DFT results

We ran PBEsol on HSE06 geometries on a W substitutional (W_C) in C (Fd-3m) (charge +1, spin 1/2, about D2d symmetry, nucleus: C with 3 C at 1.50 to 1.52 Å and 1 W at 1.86 Å, 1.86 Å from the atom with the most spin, mean of 4 alike) and found that its isotropic ¹³C hyperfine coupling constant is -10.8 MHz, its anisotropic ¹³C HFC A_aniso (A∥ = A_iso + 2A_aniso) is -0.91 MHz and its net spin within the atom's Voronoi cell is 0.025 electrons.
When the C-Hf pair (C_Si–Hf_Si) in α-quartz SiO2 (charge +1, spin 1/2, about C1 symmetry, nucleus: C with 3 O at 1.25 to 1.30 Å, part of the defect, 2.6 Å from the atom with the most spin) is calculated with PBEsol on HSE06 geometries, the isotropic ¹³C hyperfine coupling constant is -0.41 MHz, the anisotropic ¹³C HFC A_aniso (A∥ = A_iso + 2A_aniso) is 0.95 MHz and the net spin within the atom's Voronoi cell is 0.001 electrons.
When the Mg-F pair (Mg_Si–F_i) in 4H-SiC (4H polytype, charge +1, spin 1, on the quasi-cubic site of Si, about Cs symmetry, nucleus: C with 3 Si at 1.85 to 1.87 Å and 1 Mg at 2.12 Å, with the most spin, mean of 2 alike) is calculated with PBEsol on HSE06 geometries, the isotropic ¹³C hyperfine coupling constant is 16.1 MHz, the anisotropic ¹³C HFC A_aniso (A∥ = A_iso + 2A_aniso) is 19.8 MHz and the net spin within the atom's Voronoi cell is 0.423 electrons.